DFT results

formula	system	functional	remark	quadrupole coupling C_Q of ¹⁷O [MHz]	field-gradient asymmetry η
amorphous 5:1:6 indium-gallium-zinc oxide	O atom (bonded to 1 In, 1 Ga and 1 Zn; to 2 In, 1 Ga and 1 Zn without the defect; 2.73 Å from the defect) at interstitial H (charge -1; as a hydroxyl; nearest metals Zn at 2.4 Å, Zn at 2.5 Å, In at 2.7 Å, Zn at 2.9 Å and Zn at 3.3 Å)	r²SCAN	such values missed their lab check; a learned potential made the glass; it may ionize in a larger cell; metals trap two of the electrons, and in HSE06 such forms are almost never as stable as charge +1	4.54	0.32
amorphous 3:1:1 indium-gallium-zinc oxide	O atom (bonded to 3 In and 1 Ga; 3.33 Å from the defect) at an O vacancy holding one H (charge -1; as H on metal; the missing O was bonded to 2 In and 2 Zn; nearest metals Ga at 1.6 Å, In at 1.6 Å, Zn at 2.1 Å, Ga at 3.2 Å and Zn at 3.4 Å)	r²SCAN	such values missed their lab check; a learned potential made the glass; it may ionize in a larger cell; metals trap two of the electrons, and in HSE06 such forms are almost never as stable as charge +1	-2.82	0.67